Computed values

Task: estimate the r2SCAN+U result for Li2 Mn1 O8 S2 (space group P21/c) (at T = 300 K).
Answer: lattice component of thermal conductivity (κl) 2.6 W/m·K, isotopically pure lattice thermal conductivity 2.6 W/m·K, κ_lat (grain size 100 nm) 2.2 W/m·K, lattice heat diffusivity 1.2 mm²/s and heat-capacity-weighted anharmonic linewidth-to-frequency ratio in percent 2.9

Q: What does r²SCAN give for C3 In2 N6 (space group R-3c) (at T = 600 K)?
A: The heat-carrier mean free path (median) is 23 nm and the κ-weighted median phonon relaxation time is 6.8 ps.

Task: estimate the r2SCAN+rVV10 with HSE06 band edges result for monolayer Bi2Te3 on W(111) (remark: this method failed a lab check: a barrier's change between two contacts, against spectra).
Answer: n-type SBH -0.888 eV and p-type SBH 1.325 eV

Task: estimate the r²SCAN result for Hf on Ga's site next to a vacancy of O in beta-Ga2O3 (space group C2/m) (remark: Hf_Ga–v_O(+3) is lower with its parts further apart).
Answer: trap level Et − Ev (3+/+) 1.53 eV